{"compound": "Ti8Mo2NiPt", "space_group": "I4/mmm", "method": "vdW-DF-C09", "remark": "doubtful: it includes the strain energy of another functional's geometry", "E_mix (ref. Ti4MoNi and Ti4MoPt, both P4/mmm) [meV atom⁻¹]": -3.448}